Simulation summary

HISS run on N_O-F complex near the a-SiO₂/a-InGaZnO₄ interface, 3.0 Å into the amorphous InGaZnO4 from interface 1 (remark: one site in one model; one charge is only metastable; the glass itself may hold the carrier; includes a wider rearrangement of the stack; an unsure charge correction; its depth differs with its charge; the same calculation in HSE06 missed its lab check) finished: Et − Ev (+5/+4), a-InGaZnO₄ = -0.71 eV, Et − Ev (+4/+3), a-InGaZnO₄ = 3.99 eV
r²SCAN run on amorphous In-Zn oxide (In:Zn = 5:1), 13 O atoms (those within 4 Å of the defect) at an O vacancy (charge +2; the missing O was bonded to 3 In and 1 Zn; nearest metals Zn at 2.1 Å, In at 2.4 Å, In at 2.5 Å, In at 2.6 Å and In at 3.1 Å) (remark: not checked against measurements; a learned potential made the glass; without the cell's charged background, about 0.2 eV higher per unit of positive charge) finished: site-averaged initial-state O 1s CLBE shift relative to the same sites without the defect = 0.14 eV
r2SCAN+rVV10 run on hydrogen-free silicon oxycarbide glass with 9 atomic percent carbon (simulated as Si₄₂C₁₀O₆₄), reaction Si-O + H2S → Si-SH + H-O of one molecule with one Si-O bond, at one 1.67 Å bond picked as typical, with the attacked Si bonded to 3 O and 1 C, and the leaving O to 2 Si at an angle of 131° to the bond, in the product (remark: the glass is a bond-switching model) finished: Bader effective charge of the Si being attacked = 3.01 e, QTAIM charge of the leaving O atom = -1.46 e, net atomic charge of the molecule's S from Bader analysis = -0.67 e, net Bader charge on the transferring H = 0.64 e
PBE0-D3(BJ)//ωB97X-D3(BJ) run on gas-phase dissociative electron attachment e⁻ + MgCp(SiH3) → Mg(SiH3)⁻ + Cp (remark: not checked against measurements) finished: 0 K thermochemical threshold energy = 2.32 eV
r2SCAN ΔSCF on r2SCAN+rVV10 geometries run on bare Al(111), surface Al atom (bonded to 9 Al, and to O of the adsorbate; 0.2 Å above the adsorbate-free surface's top heavy atom; one of 2 alike) beside intact adsorbed hexafluoroacetylacetone (enol), coverage 0.91 per nm² (remark: its lab check passed, but had no case like this) finished: Al 2p3/2 core-level binding energy relative to EF (calibrated against one experimental peak) = 72.96 eV, Al 2p3/2 chemical shift referenced to the substrate's own Al 2p3/2 line = 0.31 eV, Al 2p3/2 XPS shift due to initial-state effects, measured from the substrate's own peak = 0.15 eV, final-state term of ΔEB(Al 2p3/2) relative to the substrate peak = 0.16 eV
HSE06 on r2SCAN geometries run on amorphous In-Ga-Zn-O (In:Ga:Zn = 2:3:1), O atom (bonded to 1 In and 2 Ga; 3.21 Å from the defect) at interstitial H (charge -1; as a hydroxyl; nearest metals Ga at 2.5 Å, In at 2.7 Å, Ga at 2.9 Å, In at 2.9 Å and Ga at 3.1 Å) (remark: such values missed their lab check; a learned potential made the glass; metals trap two of the electrons, and in HSE06 such forms are almost never as stable as charge +1) finished: electric quadrupole coupling constant C_Q of the O-17 nucleus = 4.75 MHz
harmonic transition-state theory on RPBE//rev-vdW-DF2 run on surface decomposition of H₂O* to OH* + H* on the Al termination of Ni₂Al₃(101̄1) finished: log10 of the forward rate constant in s⁻¹ at 200 °C = 10.7, log10 of the forward rate constant in s⁻¹ at 300 °C = 10.9, log10 of the forward rate constant in s⁻¹ at 400 °C = 11.1, log10 of the reverse reaction rate per site in s⁻¹ at unit coverages and 300 °C = -2.0, log₁₀ of the surface reaction probability per collision from the gas phase at 300 °C = -1.0
optB88-vdW//rev-vdW-DF2 run on the reaction MoBr4* → MoBr3* + Br* on Mo(110) precovered with 14.3 Al per nm², 1.12 nm² cell (remark: the same calculation in rev-vdW-DF2 missed its lab check on clean surfaces' barriers; the clean surface's value is doubtful) finished: ΔETS relative to the clean surface (gas-phase reference for both) = 2.70 eV
DD-r2SCAN run on β-Si₃N₄ (#176), Tc dopant on a Si site (Tc(Si)), net spin 1 μB at charge -2 and 0 μB at charge -3, in a metastable form at charge -2 (remark: one charge is never the lowest (negative U); such values missed their lab check) finished: E_rel (q = -2, from the q = -3 geometry) = 0.78 eV, Huang–Rhys factor in charge state -2, starting from the geometry of charge state -3 = 16, effective phonon frequency ħΩ for charge state -2 in the -2/-3 configuration coordinate diagram = 40 meV, E_rel (q = -3, from the q = -2 geometry) = 0.78 eV, Huang–Rhys factor in charge state -3, starting from the geometry of charge state -2 = 15, effective phonon frequency ħΩ for charge state -3 in the -2/-3 configuration coordinate diagram = 41 meV
r2SCAN on HSE06 geometries run on β-Ga2O3 (C2/m), Fe on Ga's site next to Mg on Ga's site, charge +1, spin 3/2, on the Ga site with 6 O at a mean 2.00 Å and the Ga site with 6 O at a mean 2.00 Å, about C1 symmetry, nucleus: O with 1 Fe at 1.75 Å, 1 Ga at 1.92 Å and 1 Mg at 2.17 Å, 1.75 Å from the atom with the most spin (remark: the ground state is unsure; in a test radical the isotropic part was over 25% off the all-electron value) finished: ¹⁷O A_iso = -13.1 MHz, ¹⁷O dipolar hyperfine coupling T (A∥ = a_iso + 2T) = 8.75 MHz
r2SCAN+rVV10 on rev-vdW-DF2 geometries run on (111) face of bare platinum, ordered monolayer of the alkyne C8H6 (R-C≡CH → RCC* + ½ H2, R = phenyl), 4.28 molecules per nm², 2 per cell (remark: this kind of calculation missed its lab check; such changes were mostly too negative) finished: change in work function after coating (Δφ) = -2.61 eV
r2SCAN+rVV10 run on Sb_4 cluster on the clean NiAl(110) surface, lowest form found, unreacted with the surface (remark: this method missed its lab check) finished: binding energy per atom relative to isolated adatoms (positive = bound) = 0.12 eV, E_(N−1) + E1 − EN (adsorbed clusters and isolated adatom) = 0.25 eV, binding energy per atom relative to free atoms (positive = bound) = 3.84 eV, fragmentation energy, N → 2 + 2 atoms, both fragments adsorbed = 0.33 eV
rev-vdW-DF2 run on SiHI2 adsorbed on Si-terminated C54-TiSi2(111) precovered with 4.4 CH3CH(CH3)O per nm², 1.36 nm² cell (remark: the surface itself rearranges; the layer rearranges into a higher form than its reference, and a lower one may exist; the layer has a lower arrangement that the search missed; the search may have missed a lower arrangement of the layer) finished: Bader charge on the adsorbate (net) = -0.53 e, work-function difference between the surface with and without the adsorbate = 0.62 eV, top harmonic vibrational frequency of the adsorbed species = 2058 cm-1
rev-vdW-DF2 run on alpha-cristobalite SiO₂ (101) surface carrying 4.9 × 10¹⁴ single silanols/cm², band of the O-H stretch of weakly hydrogen-bonded OH bonded to Si (the lower in wavenumber of 2 such; one mode per cell) at the reacting site after the step O-SiMe3* + MoO2Cl2 → O-MoO2Cl* + SiMe3Cl (earlier: SiMe3(NMe2) binds at O-H and loses NMe2 as HNMe2), 1.6 nm² cell (remark: such values missed their lab check in r2SCAN+rVV10; the product may have lower forms) finished: vibrational frequency in the harmonic approximation = 3613 cm-1
r²SCAN run on 1.3×10²¹ cm⁻³ Cd-doped SiC (polytype 4H, P63mc, Si-site dopant fraction 2.78%), periodic array of neutral dopants, site beside 4 C (hexagonal), at the undoped r2SCAN lattice, site symmetry 3m, no spin-orbit coupling (remark: not checked against measurements; another form is close in energy, and other methods may prefer it; the valence band edge is ill-defined) finished: theoretical mean energy of the majority-spin in-gap impurity band above the valence band maximum = 0.17 eV, theoretical lower edge of the majority-spin in-gap impurity band relative to the VBM = -0.06 eV, theoretical majority-spin in-gap impurity band maximum above the valence band edge = 0.33 eV, fractional occupancy f of the majority-spin impurity band within the gap = 99 %, degree of localisation on Cd of the majority-spin impurity band in the gap = 15 %, percentage of the dopant-induced majority-spin band in the gap residing on the atoms next to cadmium = 36 %
HSE run on rhombohedral LaAlO3 (R-3c), F on O's site next to a vacancy of La, in its lowest form at each charge (remark: rough, as the host's stress is far from linear; the supercell may bias an open shell's anisotropy; it may have changed its form; not checked against measurements) finished: ε(-1/-2) − E_VBM at -2% biaxial (001) strain = 0.463 eV, defect level E(-1/-2) − Ev in the most stable orientation, uniaxially stressed along [100] to +1% strain = 0.596 eV